First-principles data

| Compound | System | Functional | Remark | Result |
|---|---|---|---|---|
| bond scission of adsorbed CH3CHCH that gives CH2CHCH* and H* on iridium (100) | - | rev-vdW-DF2 | this method missed its lab check | intrinsic activation energy of the surface step, from the adsorbed reactant 0.39 eV |
| reaction Al(N(CH3)2)Cl* → Al(N(CH3)2)* + Cl* on Al/Cu-terminated θ-CuAl2(101) | - | r2SCAN+rVV10//rev-vdW-DF2 | the same calculation in rev-vdW-DF2 missed its lab check | intrinsic activation energy of the surface step, from the adsorbed reactant 0.86 eV |
| the reaction CH3OH* → CH2OH* + H* on Ru(0001) precovered with 5.9 O per nm² | 1.02 nm² cell | rev-vdW-DF2 | this method missed its lab check on clean surfaces' barriers; the barrier may be too high, as the path starts above the reactants' lowest state | intrinsic activation energy of the surface step, from the adsorbed reactant 1.02 eV; reverse reaction barrier with respect to separately adsorbed products 0.54 eV; transition-state destabilization relative to the clean surface, both energies referenced to the gas (positive = less stable) 0.10 eV |
| elementary step NH3* → NH2* + H* on C6H6-covered Mo(321) with 1.2 preadsorbed C6H6 per nm² | A = 1.67 nm² | RPBE//rev-vdW-DF2 | - | intrinsic activation energy of the surface step, from the adsorbed reactant 0.66 eV; reverse reaction barrier with respect to separately adsorbed products 2.01 eV |
| the reaction HCOOH* → HCO* + OH* on Rh(111) precovered with 1.9 (MeCp) per nm² | 1.57 nm² cell | r2SCAN+rVV10//rev-vdW-DF2 | the same calculation in rev-vdW-DF2 missed its lab check on clean surfaces' barriers; the slab's lower magnetic state isn't used | intrinsic activation energy of the surface step, from the adsorbed reactant 0.29 eV; reverse reaction barrier with respect to separately adsorbed products 0.65 eV |
| the reaction CHC* → C2* + H* on Al-terminated Ni2Al3(10-11) | - | RPBE//rev-vdW-DF2 | - | intrinsic activation energy of the surface step, from the adsorbed reactant 1.13 eV |
| reaction AlH(N(CH3)2)* → Al(N(CH3)2)* + H* on Al/Cu-terminated η2-CuAl(001) (axes b < c < a) | - | rev-vdW-DF2 | this method missed its lab check | intrinsic activation energy of the surface step, from the adsorbed reactant 0.76 eV |
| reaction Hf(cyclo[CCHCHCHCH])(NH)* → Hf(NH)* + cyclo[CCHCHCHCH]* on Hf/N-terminated HfN(100) | - | r2SCAN+rVV10//rev-vdW-DF2 | the same calculation in rev-vdW-DF2 missed its lab check; a much lower path may exist; DFT didn't follow the whole path; the saddle is mainly another motion than the bond's breaking | intrinsic activation energy of the surface step, from the adsorbed reactant 2.23 eV |
| formation of AlH3* and N(CH3)3* from AlH3(N(CH3)3)* on the NiAl(100) surface terminated by Al atoms | - | r2SCAN+rVV10//rev-vdW-DF2 | the same calculation in rev-vdW-DF2 missed its lab check | intrinsic activation energy of the surface step, from the adsorbed reactant 1.27 eV; apparent activation energy relative to the gas-phase reactant -1.90 eV |
| reaction Co(acac)2* → Co(CH3C(O)CHC(CH2)O)(acac)* + H* on Si-terminated CoSi2(111) precovered with 5.4 Cl per nm² | 1.49 nm² cell, acac: acetylacetonate | r2SCAN+rVV10//rev-vdW-DF2 | the same calculation in rev-vdW-DF2 missed its lab check on clean surfaces' barriers; may be bound too weakly, as this method favours another spin | intrinsic activation energy of the surface step, from the adsorbed reactant 0.52 eV; apparent activation energy relative to the gas-phase reactant -1.33 eV |
| decomposition of adsorbed Al(Me-amd)(C2H5)2 to surface-bound Al(Me-amd)(C2H5) and C2H5 fragments over Al/Ru-terminated RuAl(110) | Me-amd: N,N'-dimethylacetamidinate | r2SCAN+rVV10//rev-vdW-DF2 | the same calculation in rev-vdW-DF2 missed its lab check; the slab's lower magnetic state isn't used | intrinsic activation energy of the surface step, from the adsorbed reactant 0.46 eV; apparent activation energy relative to the gas-phase reactant -2.34 eV |
| reaction Co(Me-amd)2* → Co(CH3NC(CH3)NCH2)(Me-amd)* + H* on Co/Si-terminated CoSi(100) precovered with 3.8 I per nm² | 1.56 nm² cell, Me-amd: N,N'-dimethylacetamidinate | rev-vdW-DF2 | this method missed its lab check on clean surfaces' barriers; the barrier may be far too high, as the path may not begin at the reactant's lowest pose; the search may have missed a lower arrangement of the layer | intrinsic activation energy of the surface step, from the adsorbed reactant 2.03 eV |